Computed values

DFT-r2SCAN run on KPaUO6 (Imma) finished: energy above hull = 99 meV/atom, cohesive energy = 6.58 eV/atom, density = 5.60 g/cm³, formation energy with spin-orbit coupling = -3.319 eV/atom
r2SCAN+rVV10 run on monoclinic Tl2ZrI8 (#12) finished: energy above hull = 81 meV/atom, cohesive energy = 2.72 eV/atom, density = 5.37 g/cm³, formation energy with spin-orbit coupling = -0.663 eV/atom
DFT-r2SCAN run on Ca3PtCu (Pmmn) finished: shear modulus = 11.0 GPa, Young's modulus = 30.0 GPa, Poisson ratio = 0.37, density = 4.89 g/cm³, hydrostatic bulk modulus = 34.3 GPa, universal anisotropy index = 22
r2SCAN+rVV10 run on rhombohedral Rb3TlNp3S8 (#166) finished: site moments (Tl) = -0.06 μB, site moments (Np) = 3.04 μB
DFT-r2SCAN run on trigonal Cu2ScAlO4 (#164) finished: theoretical least direct gap = 2.45 eV
DFT-r2SCAN run on orthorhombic MgZrCu3 (#63) finished: absorption of a small sphere in water (400 to 700 nm) = 16 μm²/μm³, absorption of a small sphere in water (700 to 1350 nm) = 3.6 μm²/μm³
r2SCAN+rVV10 run on monoclinic Sr6AsN2Cl3 (#12) finished: electrons per atom (filled shells, As 4s) = 1.7, band centre from the valence band top (filled shells, As 4s) = -8.69 eV, electrons per atom (filled shells, As 4p) = 5.0, band centre from the valence band top (filled shells, As 4p) = -0.57 eV, electrons per atom (filled shells, N 2p) = 4.9, band centre from the valence band top (filled shells, N 2p) = -0.57 eV
r2SCAN+rVV10 run on monoclinic C7H11NO3S (#9) finished: elastic constant (C11) = 23.5 GPa, elastic constant (C12) = 14.1 GPa, elastic constant (C13) = 7.0 GPa, elastic constant (C22) = 26.4 GPa, elastic constant (C23) = 6.3 GPa, elastic constant (C33) = 34.4 GPa
r2SCAN+rVV10 run on Cs2PbUS4 (P2/m) finished: net moment = 0.0 μB per atom
r2SCAN+rVV10 shifted to the HSE06 gap run on orthorhombic RbLaZnSe3 (#63) finished: refractive index at long wavelengths = 2.28, electronic permittivity = 5.19, refractive index at 589 nm = 2.41, birefringence at long wavelengths = 0.126, birefringence at 589 nm = 0.156, Abbe number = 12
DFT-r2SCAN run on tetragonal La3Al2 (#127) finished: electrons per atom (filled shells, La 5d) = 2.1, band centre from the Fermi level (filled shells, La 5d) = -1.11 eV, electrons per atom (filled shells, La 4f) = 0.1, band centre from the Fermi level (filled shells, La 4f) = -0.69 eV, electrons per atom (filled shells, Al 3p) = 2.2, band centre from the Fermi level (filled shells, Al 3p) = -1.21 eV
DFT-r2SCAN run on tetragonal ZrCrPt6 (#123) finished: mean Bader basin volume (Zr) = 11.2 Å³, mean Bader basin volume (Cr) = 9.9 Å³, mean Bader basin volume (Pt) = 17.3 Å³